First-principles data

1. amorphous InGaZnO4 (cooled at 270 K/ps), In atom (with a share of the trapped electrons; neighbours O at 2.11, 2.20 and 2.20 Å; nearest metal Zn at 2.87 Å; 3.75 Å from the defect) at an O vacancy holding one H (charge -1; as H on metal; the missing O was bonded to 1 In and 2 Ga; nearest metals Ga at 1.7 Å, Ga at 1.8 Å, In at 2.5 Å, Ga at 3.4 Å and Zn at 3.4 Å): r2SCAN meta-GGA (remark: not checked against measurements; a learned potential made the glass; metals trap two of the electrons, and in HSE06 such forms are almost never as stable as charge +1; includes a lasting rearrangement of the glass; without the cell's charged background, about 0.2 eV higher per unit of positive charge; with the core hole its sign may differ) initial-state In 1s binding energy relative to the average for indium in the defect-free film 0.53 eV, initial-state chemical shift of the In 1s XPS binding energy from the same atom's defect-free value 0.37 eV
2. amorphous In-Ga-Zn-O (In:Ga:Zn = 3:1:1), In atom (bonded to 5 O; 3.92 Å from the defect) at interstitial H (charge -1; as H on metal; nearest metals In at 1.9 Å, In at 2.1 Å, In at 2.9 Å, In at 3.2 Å and In at 3.7 Å): r2SCAN meta-GGA (remark: not checked against measurements; a learned potential made the glass; usually not the lowest form at this charge; includes a lasting rearrangement of the glass; without the cell's charged background, about 0.2 eV higher per unit of positive charge; with the core hole its sign may differ) initial-state In 1s binding energy relative to the average for indium in the defect-free film 0.06 eV, initial-state chemical shift of the In 1s XPS binding energy from the same atom's defect-free value -0.20 eV